RaCrS2 (P4/nmm); DFT (PBEsol); lattice parameter a: 4.597 angstrom; cell length c: 9.097 angstrom
Pt2AgB (P21/m), Pb substitutional on Ag (PbAg), on 1 of 8 sublattice sites; DFT (r2SCAN); electronic density of states near the Fermi level (within about 0.4 eV): 0.269 states/eV per atom
GaAl3N2Sb2 (Cmm2), S substitutional on Sb (SSb), on 1 of 8 sublattice sites; r²SCAN+SOC; electronic density of states near the Fermi level (within about 0.4 eV): 0.207 states/eV per atom
CrIr5 (Cmmm), (010) surface, 11.4 Å film; HSE12; electronic density of states near the Fermi level (within about 0.2 eV): 0.553 states/eV per atom; spin polarisation near the Fermi level: 22.46 %; maximum local spin moment: 2.940 Bohr magnetons